Computed values

[vdW-DF2] orthorhombic GaBNP [Pmc21]: cell volume per atom = 13 A^3/atom
[HSEsol] cubic MnCu2Ga [Fm-3m]: elastic constant C44 = 100.4 GPa, highest spin moment of any atom = 4.230 μB, isotropic Poisson ratio (VRH) = 0.337
[r2SCAN+rVV10] trigonal ZrSn3S7Se [P3m1]: theoretical minimum direct band gap = 1.524 eV
[HSE12s] tetragonal Co2AlSi [P4/mmm]: theoretical band gap = 0.0 eV
[vdW-DF2] Ti4IrAu [P4/mmm]: cell volume per atom = 17 A^3/atom
[LDA] rhombohedral CsMg2Cd2P3 [R-3m]: hole conductivity effective mass (directional harmonic mean) = 0.153 m0
[PBEsol] tetragonal LaMgAsO [P4/nmm] (remark: doubtful): ε(0) = 23
[r²SCAN] FeB-type TiSi, biaxially strained by +0.5% in the (001) plane: longest Ti bond length in the first coordination shell = 2.757 Å, ε_⊥ (normal to the (001) plane) = -0.249 %
[PET-OMat-S (machine-learned potential)] Hg3NBr3 [Pm], on the lattice of Hg3NI3 (remark: without LO-TO splitting): top zone-centre optical mode = 526 1/cm
[r²SCAN] rhombohedral Sn3Si5 [R3m]: cell volume per atom = 25 A^3/atom
[HSE06] tetragonal Tl2HgSiSe4 [I-42m], biaxially strained by +1.5% in the (100) plane: lowest zone-centre optic mode frequency (negative when imaginary) = 11.54 1/cm
[HSE06+D3] rhombohedral Ca2AsPS6 [R3], biaxially strained by -1% in the (0001) plane: ε_⊥ (normal to the (0001) plane) = 0.395 %